Computed values

Formula, Symmetry, System, Functional, Result
ordered GaTe₀.₂₅Se₀.₇₅, "P3m1, No. 156", -0.75% [11̄00] uniaxial strain, PET-OMAD-S+D3(BJ) (machine-learned potential), atomic volume 24.0 Å³ per atom
Mn2PF, R-3m, -, GGA-PBE, net magnetic moment μ 0.00 μB/atom
Cd₆S₅Se, "Cm, No. 8", +1% isotropic strain within the (001) plane, Stillinger-Weber (force field), E_strain 1.850 meV atom⁻¹; average in-plane stress (σxx + σyy)/2 (tensile > 0) 1.181 GPa
HfVS₃Se, -, atomically thin sheet, rev-vdW-DF2, net magnetic moment μ 0.15 μB/atom
InGaSSe, P3m1, -3% biaxial strain in the (0001) plane, PBE+D3(BJ), directional harmonic mean hole mass ⟨1/mh*⟩⁻¹ 0.417 mₑ; E_strain 15.77 meV atom⁻¹; average in-plane stress (σxx + σyy)/2 (tensile > 0) -3.361 GPa
intermetallic Mn₂Co₄TlGa, "R3̄m, No. 166", -, GGA-PBEsol, net magnetic moment μ 1.08 μB/atom
ilmenite-type ZnSiO3, R-3, -, PBEsol+U, energy difference ΔE with respect to the Imm2 phase -98.66 meV atom⁻¹
Ga₃Al₃AsP₅, "P1, No. 1", shear strain of +4.5% between the [100] and [001] directions, PET-OMat-S (machine-learned potential), E_strain 7.938 meV atom⁻¹; shear stress component 2.660 GPa
MgZnSe2, P3m1, -, SevenNet-0 (machine-learned potential), bulk modulus 50 GPa
PtHgIn, P3m1, P3m1 order with 67% unlike pairs, PET-MAD-S 1.6 (machine-learned potential), C44 14.53 GPa; νH 0.429; polycrystalline longitudinal elastic wave velocity vl 2.967 km/s; vt (polycrystal) 1.043 km/s; Debye characteristic temperature from elastic data 125.5 K
sodium lithium silver fluoride (Na₂LiAg₂F₅), "Imm2, No. 44", at 3 gigapascals, GGA-PBEsol, calculated lowest direct band-gap energy E_dir 1.238 eV
lanthanum lutetium titanium oxide (LaLuTi₂O₆), "P4/mmm, No. 123", -, MACE-MPA-0 (machine-learned potential), atomic volume 11.9 Å³ per atom